Computed values

## MgYAl4 (P-3m1, no. 164), (10-10) face, film thickness 4.8 Å
HSE results
remark: doubtful: it includes the strain energy of another functional's geometry
surface energy σ: 1.03 J/m²

## Ir2Si (Pnma), (100) surface, 7.9 Å film
DFT-LDA results
remark: doubtful: it includes the strain energy of another functional's geometry
surface energy σ: 3.12 J/m²

## CoSn2 (I4/mcm, no. 140), (100) face, film thickness 6.3 Å
GAM results
remark: doubtful: it includes the strain energy of another functional's geometry
surface energy σ: 1.16 J/m²

## Sc7Co2Se2 (Imm2, no. 44), (010) face, film thickness 20.7 Å
DFT-LDA results
remark: doubtful: it includes the strain energy of another functional's geometry
surface energy σ: 1.92 J/m²

## Hf2Mn3Ga (P63/mmc, no. 194), (10-10) face, film thickness 12.7 Å
r²SCAN+rVV10 results
remark: doubtful: it includes the strain energy of another functional's geometry
surface energy σ: 1.77 J/m²

## InSnSb (R3m, no. 160), (11-20) face, film thickness 8.5 Å
r²SCAN+SOC results
surface energy σ: 0.37 J/m²

## In2Te (P-3m1, no. 164), (0001) face, film thickness 16.6 Å
GGA-PBEsol results
surface energy σ: 0.40 J/m²

## SrSiV2O8 (P-3, no. 147), (10-10) face, film thickness 9.2 Å
GGA-PBEsol results
surface energy σ: 0.74 J/m²

## Sc2BiO2 (I4/mmm), (101) surface, 7.0 Å film
MACE-MPA-0 (machine-learned potential) results
surface energy σ: 0.60 J/m²

## Mg5Sc4 (I4/mmm, no. 139), (110) face, film thickness 13.3 Å
MACE-MPA-0 (machine-learned potential) results
surface energy σ: 1.14 J/m²

## Ta6Ni7 (R-3m, no. 166), (10-11) face, film thickness 8.2 Å
r²SCAN results
surface energy σ: 2.96 J/m²

## Be6NiZn (R-3m, no. 166), (11-20) face, film thickness 7.3 Å
SG4 results
remark: doubtful: it includes the strain energy of another functional's geometry
surface energy σ: 1.94 J/m²